When one H2O molecule in La2Si2O7 with an amorphous structure is calculated with rev-vdW-DF2 on r2SCAN+rVV10 geometries (remark: not checked against measurements; a learned potential made the glass; for the intact gas, which may also react with the glass; in some cells counted from a lower form of the glass, or a lower site may be missing, or the energy may include a settling of the glass), the solution energy at the most stable site (relative to the free gas, negative if bound, median of 5 cells) is -0.89 eV.